First-principles data

Crystal & Space group & Case & Method & Result \\
\hline
ThCr2Si2-type BaRh2As2 & I4/mmm & -1% uniaxial strain along [001] & DFT (PBEsol) & D(E) averaged from about 0.2 eV below to about 0.2 eV above EF 0.655 states/eV per atom; energy relative to the unstrained structure 0.547 meV/atom; axial stress under uniaxial loading (tensile positive) -0.657 GPa \\
PdTaNbTe6 (palladium tantalum niobium telluride) & Cm & - & mBEEF & D(E) averaged from about 0.2 eV below to about 0.2 eV above EF 0.257 states/eV per atom \\
gamma-CuTi-type TiAg & - & +1.6% uniaxial strain along [110], other dimensions held & DFT (PBEsol) & D(E) averaged from about 0.2 eV below to about 0.2 eV above EF 0.457 states/eV per atom; energy relative to the unstrained structure 1.999 meV/atom; axial stress under uniaxial loading (tensile positive) 2.415 GPa \\
TiTe3 & P4/mmm & -2% biaxial strain in the (110) plane & vdW-DF2 & D(E) averaged from about 0.2 eV below to about 0.2 eV above EF 0.747 states/eV per atom; ⟨vF⟩ 5.223 10⁵ m/s; spin polarization around the Fermi energy 58.60 %; highest spin magnetic moment among all atomic sites 1.981 μ_B \\
In3B2SbAs4 & Imm2 & -3.6% uniaxial strain along [100], other dimensions held & DFT (r2SCAN) & D(E) averaged from about 0.2 eV below to about 0.2 eV above EF 0.121 states/eV per atom; axial stress under uniaxial loading (tensile positive) -3.647 GPa \\
CrTi2HfN4 (chromium titanium hafnium nitride) & Cmmm & +1% uniaxial strain along [010] & DFT (PBEsol) & D(E) averaged from about 0.2 eV below to about 0.2 eV above EF 0.411 states/eV per atom; spin polarization around the Fermi energy -14.06 %; highest spin magnetic moment among all atomic sites 1.489 μ_B; energy relative to the unstrained structure 1.608 meV/atom; axial stress under uniaxial loading (tensile positive) 5.355 GPa \\
Cr3Ge (chromium germanide) & P6_3/mmc & - & DFT (r2SCAN) & D(E) averaged from about 0.2 eV below to about 0.2 eV above EF 0.733 states/eV per atom \\
intermetallic MgHfNi4 & F-43m & -3.6% biaxial strain in the (001) plane & hybrid DFT (HSE06) & D(E) averaged from about 0.2 eV below to about 0.2 eV above EF 0.375 states/eV per atom \\
inverse perovskite Sc3InN & - & at 6 GPa & DFT (PBEsol) & D(E) averaged from about 0.2 eV below to about 0.2 eV above EF 0.431 states/eV per atom \\
SrCuSe2 & Cmcm & on the lattice of SrCuS2 & DFT (PBEsol) & D(E) averaged from about 0.2 eV below to about 0.2 eV above EF 0.129 states/eV per atom \\
TiPtGe (titanium platinum germanide) & P4/nmm & +0.75% biaxial strain in the (001) plane & LDA (VWN) & D(E) averaged from about 0.2 eV below to about 0.2 eV above EF 0.335 states/eV per atom \\
Zr2CoNiSi2 (zirconium cobalt nickel silicide) & C2/m & +0.75% uniaxial strain along [100] & r2SCAN+SOC & D(E) averaged from about 0.2 eV below to about 0.2 eV above EF 0.543 states/eV per atom \\
intermetallic NbCr6Mo & P4/mmm & +3.38% shear strain between [100] and [001] & AM05 & D(E) averaged from about 0.2 eV below to about 0.2 eV above EF 0.544 states/eV per atom \\
antimony (Sb) & R-3m & - & r2SCAN+D3(BJ) & D(E) averaged from about 0.2 eV below to about 0.2 eV above EF 0.173 states/eV per atom \\
Bi1 Ca1 S1 Se1 & R3m & - & DFT (PBEsol) & D(E) averaged from about 0.2 eV below to about 0.2 eV above EF 0.562 states/eV per atom; ⟨vF⟩ 4.244 10⁵ m/s \\
Fe4CoIn2 & R-3m & +1.5% uniaxial strain along [0001], other dimensions held & DFT (r2SCAN) & D(E) averaged from about 0.2 eV below to about 0.2 eV above EF 0.601 states/eV per atom; spin polarization around the Fermi energy -42.87 %; highest spin magnetic moment among all atomic sites 2.746 μ_B \\